Q: What does r2SCAN+rVV10 give for Pd cluster with 4 atoms on Pt(111) (lowest-energy structure lying parallel to the surface) (remark: the program warned about an electronic state)?
A: The closest Pd···Pd contact within the cluster is 2.72 Å, the d_min to surface Pt is 2.60 Å, the Q_Bader of the cluster is 0.27 e, the net Hirshfeld spin moment of the cluster is 0.0 μB and the energy to detach the cluster from the support with its shape held frozen (positive if bound) is 9.99 eV.

Q: What does r2SCAN+rVV10 give for Pd 3-atom cluster supported on TiN(111) with a complete F layer occupying the next layer of N sites (energetically preferred 3D or upright adsorption geometry) (remark: an idealized termination)?
A: The closest Pd···Pd contact within the cluster is 2.50 Å, the d_min to surface F is 2.30 Å, the Q_Bader of the cluster is -0.08 e, the net Hirshfeld spin moment of the cluster is 1.1 μB and the energy to detach the cluster from the support with its shape held frozen (positive if bound) is 0.95 eV.

Task: estimate the r2SCAN+rVV10 result for Pd_6 cluster on the clean TaC(100) surface (lowest-energy structure lying parallel to the surface).
Answer: closest Pd···Pd contact within the cluster 2.80 Å, d_min to surface C 2.01 Å, Q_Bader of the cluster -1.51 e, net Hirshfeld spin moment of the cluster 0.0 μB and energy to detach the cluster from the support with its shape held frozen (positive if bound) 16.44 eV

Q: What does r2SCAN+rVV10 give for the Pd cluster of 5 atoms on β-Si3N4(10-10) carrying 4.5 NH2/nm² and 4.5 NH/nm² (energetically preferred 3D or upright adsorption geometry)?
A: The closest Pd···Pd contact within the cluster is 2.50 Å, the d_min to surface N is 2.12 Å, the Q_Bader of the cluster is -0.23 e, the net Hirshfeld spin moment of the cluster is 2.0 μB and the energy to detach the cluster from the support with its shape held frozen (positive if bound) is 3.88 eV.